MnFeNi2 (I-4m2), +1.5% uniaxial strain along [100] / DFT-PBEsol (remark: not the ground state; doubtful: the cells may be in different spin or electronic states, so their differences needn't come from the stated change) / electronic DOS in a window of about ±0.2 eV centered on the Fermi energy 0.950 states/eV per atom / average band velocity magnitude at E_F 2.373 10⁵ m/s / near-E_F spin polarization -20.58 % / maximum site-projected spin moment 3.039 μB / strain-induced change in total energy 5.415 meV atom⁻¹ / uniaxial stress (tension positive) 0.847 GPa
gallium antimonate (GaSbO₄) (P3₁21, No. 152) / PBE0@PBE / calculated band-gap energy 4.63 eV
S1 Se1 Zn2 (P3m1, No. 156), +1% biaxial strain in the (0001) plane / SevenNet-0 (machine-learned potential) (remark: without LO-TO splitting) / ω_max(Γ) 258 cm⁻¹
Na9 Sn4 (Cmcm, No. 63), +4.5% shear strain between [010] and [001] / PET-OMat-S (machine-learned potential) / strain-induced change in total energy 1.308 meV atom⁻¹ / shear stress τ 0.304 GPa
stannite Cu2ZnGeSe4 (I-42m) / DFT-r2SCAN / crystal density 5.535 g cm⁻³ / mean nearest-neighbor separation 2.406 Å / cell length a 5.580 Å / length of lattice vector c 11.20 Å / mean distance between the selenium site and the 4 closest atoms 2.419 Å [observed: density = 5.52 g/cm³ (stannite, X-ray), a = 5.606 Å (reported as stannite, Cu/Zn disorder likely, X-ray diffraction)]
Ge2 S1 Te1 (Cm, No. 8), -2.4% uniaxial strain along [100] / rev-vdW-DF2 / volume 24.7 Å³/atom
Ge1 O8 Zr3 (Pmmm, No. 47), +3% uniaxial strain along [010] / LAK / calculated band-gap energy 1.88 eV
zinc-blende BeSe (F-43m) / PET-OMat-S (machine-learned potential) / B_0 74 GPa [observed: bulk modulus = 92 GPa (zincblende)]
S3 Se1 Sn2 (Pmc2₁, No. 26) / PBE+D3(BJ) / volume 23.4 Å³/atom
Nb1 Si8 Ta1 Ti6 (Pmm2, No. 25) / DFT-PBEsol / electronic DOS in a window of about ±0.4 eV centered on the Fermi energy 0.594 states/eV per atom
Ge3 Hf2 O9 Sn1 (P3m1, No. 156) / MACE-MPA-0 (machine-learned potential) / volume 14.4 Å³/atom
BST50 (BaSrTi₂O₆) (P4/mmm, No. 123), at 3 GPa / PBEsol+U / volume 12.2 Å³/atom
Ge2 Se3 Sn4 Te3 (P2/m, No. 10), at 8 GPa / DFT-r2SCAN (remark: doubtful: the k-mesh, or the interpolation on it, may be too coarse) / b-axis lattice constant 4.078 Å / length of lattice vector c 10.22 Å
Hf1 N4 Ti1 Zr2 (Pmm2, No. 25), -1% biaxial strain in the (001) plane / DFT-r2SCAN / volume 11.2 Å³/atom
Mo3 Re1 S8 (Imm2, No. 44) / GFN1-xTB (tight binding) (remark: doubtful: it relaxed to a cell whose proportions differ from the given one's by over 8%) / volume 17.7 Å³/atom
Cd5 S3 Se3 Zn1 (P3m1, No. 156), -1% biaxial strain in the (0001) plane / PBE+D4 / strain-induced change in total energy 1.351 meV atom⁻¹ / half-trace of the in-plane stress tensor (compression negative) -0.824 GPa
Bi1 Sb1 Se3, two-dimensional (2D) nanosheet, -1% uniaxial strain along a shortest lattice vector / DFT (LDA) (remark: doubtful) / electron affinity 5.21 eV
Mg2 O6 Si1 Sn1 (R3, No. 146) / DFT-r2SCAN / B_0 176 GPa
C2 Ge1 Si1 (P3m1, No. 156), +1.2% biaxial strain in the (11-20) plane / DFT-HSE06 / calculated band-gap energy 3.07 eV
Co2 Ru1 Si6 (Immm, No. 71) / PET-OMat-S (machine-learned potential) (remark: without LO-TO splitting) / ω_max(Γ) 358 cm⁻¹
Pt1 Te4 V1 (P2/m, No. 10) / PBE+D3(BJ) / distance from tellurium to the closest atom in its first coordination shell 2.675 Å / longest Te bond length in the first coordination shell 2.740 Å
Co1 Ir1 Ru1 W1 (Pmmm, No. 47), +1.5% uniaxial strain along [100], other dimensions held / optB88-vdW / lowest optical phonon frequency at Γ (imaginary shown as negative) 79.00 cm⁻¹
O2 Ru1 S2 Sr2 (Imm2, No. 44), +1% biaxial strain in the (001) plane / SevenNet-l3i5 (machine-learned potential) / volume 18.8 Å³/atom
LiNbO3-type magnesium metasilicate, -2.4% uniaxial strain along [1-100], other dimensions held / HSE06@PBE / calculated E_g (direct) 7.896 eV [observed: unstrained MgSiO3 (enstatite, Pbca): band gap = 8.8 eV (300 K, normal-incidence specular reflectance)]
Nb1 O6 Pb2 Sc1 (Amm2, No. 38), -3% biaxial strain in the (100) plane / MACE-MPA-0 (machine-learned potential) / strain-induced change in total energy 13.64 meV atom⁻¹ / half-trace of the in-plane stress tensor (compression negative) -5.527 GPa
Mg2SSe (R-3m) / DFT-PBEsol / volume 18.8 Å³/atom
Ge1 Si3 Sn3 (Cm, No. 8) / DFT-PBEsol / electronic DOS in a window of about ±0.4 eV centered on the Fermi energy 0.084 states/eV per atom
Al5 As6 Ga1 (Pmm2, No. 25) / DFT-r2SCAN / lowest optical phonon frequency at Γ (imaginary shown as negative) 64.72 cm⁻¹ / relative permittivity ε_r (electronic contribution, averaged over directions) 8.678 / direction-averaged n(0) 2.946
PZT 50/50 (Pb₂ZrTiO₆) (P4mm, No. 99) / DFT-PBE / volume 14.3 Å³/atom
N4 Si1 Zr2 (Imma, No. 74) / DFT-PBEsol / average electron effective mass 0.36 m₀
Al1 Ga4 N6 Y1 (P3m1, No. 156) / PET-OMAD-S (machine-learned potential) (remark: without LO-TO splitting) / ω_max(Γ) 745 cm⁻¹
PbCl2-type stannous chloride, +3% biaxial strain in the (100) plane / rev-vdW-DF2 (remark: doubtful) / average electron effective mass 1.19 m₀